Simulation summary

Mg2O7V2 [C2/c], Ca_Mg, 1 out of 8 / DFT-r2SCAN / a-axis lattice constant 7.175 Å / b lattice parameter 8.464 Å / cell length c 10.27 Å / average bond length at the dopant site (5 nearest neighbors) 2.335 Å / ΔV/V (per-atom volumes) -2.296 %
CaMgP2Se3Te3 [P1] / PBE0 (remark: doubtful: it includes the strain energy of another functional's geometry) / CaMgP2Se6–CaMgP2Te6 mixing energy (R3 endmembers as reference) 6.842 meV per atom
Al6As3InP4 [R3m], neutral As_Al (site 3 of 6), 42-atom simulation cell, with respect to the elemental phases / PET-OMAD-S (machine-learned potential) / defect formation enthalpy ΔHf 2.33 eV
Ba6F2NO3 [C2/m] / DFT-HSE06 (remark: doubtful: it includes the strain energy of another functional's geometry) / formation energy -2.32 eV/atom
As3La8PSe4 [R-3m] / DFT-HSE06 / DOS within ~0.4 eV of EF 0.338 states/eV per atom
Ni9W4 [R-3m], (10-11) facet, 11.8-Å-thick slab / r2SCAN+rVV10 / calculated Eg 0.00 eV
MnRh2Ga [Fm-3m] / r2SCAN+rVV10 / DOS within ~0.2 eV of EF 0.607 states/eV per atom / average vF 3.034 10⁵ m/s / spin polarisation near the Fermi level 66.34 % / largest on-site spin moment 3.820 Bohr magnetons
CaGaPt [P-6m2], (11-20) facet, 4.3-Å-thick slab / MS-PBEl / electron work function 3.07 eV